Simulation summary

We ran r2SCAN+U on AlSiCN (P3m1) and found that its atomic volume is 10.4 Å³/atom.
When B<sub>9</sub>C<sub>2</sub>N<sub>9</sub> (R3m) is calculated with r²SCAN, the atomic volume is 5.9 Å³/atom.